| formula | symmetry | case | method | remark | result |
|---|---|---|---|---|---|
| La2TaNbO8 | P2 | P substituting for O (site 1 of 4), 12.5% P | optB88-vdW | - | total spin magnetic moment of the cell 1 Bohr magnetons; maximum site-projected spin moment 0.562 Bohr magnetons |
| Ga6InP7 | No. 160 | neutral Ga vacancy (VGa) (site 5 of 6), 42-site supercell | PBEsol | - | total spin magnetic moment of the cell 0.984 Bohr magnetons; maximum site-projected spin moment 0.155 Bohr magnetons |
| AlGa3N4 | No. 160 | C on the N site (CN) (site 4 of 4), on 1 of 16 sublattice sites | r²SCAN+D3(BJ) | - | total spin magnetic moment of the cell 0.919 Bohr magnetons; maximum site-projected spin moment 0.361 Bohr magnetons |
| LaO2 | Immm | Ba substituting for La, 1 in 10 | r2SCAN | doubtful | total spin magnetic moment of the cell 0.689 Bohr magnetons; maximum site-projected spin moment 0.053 Bohr magnetons |
| Cu2MnS4Si | No. 121 | neutral Si vacancy (VSi), 32-site supercell | r2SCAN | - | total spin magnetic moment of the cell 16 Bohr magnetons; maximum site-projected spin moment 4.298 Bohr magnetons |
| hexagonal LiO | - | Rh on the Li site (RhLi) (site 2 of 2), on 1 of 16 sublattice sites | SCAN+rVV10 | doubtful | total spin magnetic moment of the cell 0.000 Bohr magnetons |
| K2MgSnTe4 | No. 121 | neutral K vacancy (VK), 32-site supercell | PBEsol | doubtful | total spin magnetic moment of the cell 0.922 Bohr magnetons |
| wolframite-type GaTaO4 | P2/c | La substituting for Ta, 1 in 8 | r²SCAN-L | - | total spin magnetic moment of the cell 2 Bohr magnetons; maximum site-projected spin moment 0.371 Bohr magnetons |
| CrIn2O8Sb | No. 65 | Cl on the O site (ClO) (next to 1 Cr), on 1 of 16 sublattice sites | PBEsol | - | total spin magnetic moment of the cell 3 Bohr magnetons; maximum site-projected spin moment 1.327 Bohr magnetons |
| KCrC4H4O10 | No. 12 | neutral F interstitial defect (F_{i}), 40-site supercell | PBEsol | - | total spin magnetic moment of the cell 5 Bohr magnetons; maximum site-projected spin moment 2.466 Bohr magnetons |
| Ba2MgF6 | P-3m1 | neutral Li interstitial, 27-atom cell | HSE06 | doubtful | total spin magnetic moment of the cell 0.250 Bohr magnetons; maximum site-projected spin moment 0.009 Bohr magnetons |
| Br2N3S2V | No. 2 | neutral Br vacancy (Vac_{Br}) (1-fold site), 32-site supercell | HSE06+D3(BJ) | - | total spin magnetic moment of the cell 1 Bohr magnetons; maximum site-projected spin moment 1.075 Bohr magnetons |
| BiBrSe | - | neutral Br vacancy (VBr) in a sheet, 36-site supercell | r2SCAN | - | total spin magnetic moment of the cell 1 Bohr magnetons |
| CaCu2GeS4 | No. 121 | Cl on the S site (ClS), on 1 of 16 sublattice sites | LDA | - | total spin magnetic moment of the cell 0.939 Bohr magnetons; maximum site-projected spin moment 0.282 Bohr magnetons |
| α-As2Se3 | - | Bi on the Se site (BiSe) (site 2 of 3), on 1 of 24 sublattice sites | r²SCAN+D3(BJ) | - | total spin magnetic moment of the cell 1 Bohr magnetons; maximum site-projected spin moment 0.329 Bohr magnetons |
| RaS2Sr | No. 166 | As on the S site (AsS), on 1 of 14 sublattice sites | sX-LDA | - | total spin magnetic moment of the cell 1 Bohr magnetons; maximum site-projected spin moment 0.392 Bohr magnetons |
| Mg2MnO6Pb | No. 146 | neutral O vacancy (VO) (site 2 of 2), 40-site supercell | PBEsol | - | total spin magnetic moment of the cell 12 Bohr magnetons; maximum site-projected spin moment 2.477 Bohr magnetons |
| BaO9Si4 | No. 188 | B on the Si site (BSi) (6-fold site), on 1 of 8 sublattice sites | LAK | - | total spin magnetic moment of the cell 1 Bohr magnetons; maximum site-projected spin moment 0.594 Bohr magnetons |
| BiO6ScZn2 | No. 146 | Cu on the Zn site (CuZn) (site 2 of 2), on 1 of 8 sublattice sites | r²SCAN+D3(BJ) | - | total spin magnetic moment of the cell 1 Bohr magnetons; maximum site-projected spin moment 0.671 Bohr magnetons |
| Cd2HgS6Zn3 | No. 156 | Cu on the Zn site (CuZn) (site 1 of 3), on 1 of 12 sublattice sites | LDA | doubtful | total spin magnetic moment of the cell 0.470 Bohr magnetons; maximum site-projected spin moment 0.136 Bohr magnetons |
| AsIrTe | No. 31 | neutral Ir-on-Te antisite defect (IrTe), 24-site supercell | vdW-DF-cx | doubtful: the moment doesn't fit the electron count, so bands are partly filled on this k-mesh | total spin magnetic moment of the cell 0.671 Bohr magnetons; maximum site-projected spin moment 0.242 Bohr magnetons |
| tetragonal PtS | - | Mo on the Pt site (MoPt), on 1 of 16 sublattice sites | PBEsol | doubtful | total spin magnetic moment of the cell 0.328 Bohr magnetons; maximum site-projected spin moment 0.170 Bohr magnetons |
| Hf2Co12Si7 | P-6 | neutral Co vacancy (9-fold site), 42-atom cell | PBEsol | doubtful: the moment doesn't fit the electron count, so bands are partly filled on this k-mesh | total spin magnetic moment of the cell 0.868 Bohr magnetons; maximum site-projected spin moment 0.122 Bohr magnetons |
| wurtzite AlN | P63mc | Ni substituting for Al, 1 in 36 | r2SCAN | - | total spin magnetic moment of the cell 3 Bohr magnetons; maximum site-projected spin moment 1.771 Bohr magnetons |